Computed values

beryllium sulfide BeS (space group P4_2/mnm) | r2SCAN meta-GGA | electron eff. mass (ab plane): 0.44 m_0 | m_e*[001]: 0.53 m_0
barium lead bromide Ba3PbBr8 (space group I4/mmm) | r2SCAN+rVV10 | electron eff. mass (ab plane): 0.65 m_0 | m_e*[001]: 18 m_0
Li3SrNbN3 (space group R-3) | r2SCAN meta-GGA | electron eff. mass (ab plane): 2.5 m_0 | m_e*[001]: 3.3 m_0
La2Mn3Sb3O14 (space group C2/m) | r2SCAN+U | effective mass of electrons along the ab-plane normal: 1.4 m_0 | electron effective mass along b: 2.1 m_0 | electron m* (∥ a): 6.3 m_0